Task: estimate the PBEsol on HSE06 geometries result for a substitutional indium atom next to a substitutional gold atom (In(Si)–Au(Si)) in Si-I (charge -1, spin 1/2, about Cs symmetry, nucleus: Si with 4 Si at 2.36 Å, 3.82 Å from the atom with the most spin, mean of 2 alike) (remark: the isotropic part lacks core polarization).
Answer: Si-29 contact hyperfine constant -20.6 MHz and axial spin-dipolar term b of the ²⁹Si A-tensor (A∥ = a_iso + 2b) -3.50 MHz

Task: estimate the DD-PBE0 on HSE06 geometries result for fluorine at an interstitial site next to a vanadium atom occupying a silicon lattice site in 4H-SiC (4H polytype, charge -2, spin 1, on the hexagonal site of Si, about Cs symmetry, nucleus: Si with 4 C at 1.81 to 1.91 Å, 3.1 Å from the atom with the most spin, mean of 2 alike) (remark: the isotropic part lacks core polarization).
Answer: Si-29 contact hyperfine constant -10.7 MHz and axial spin-dipolar term b of the ²⁹Si A-tensor (A∥ = a_iso + 2b) -0.67 MHz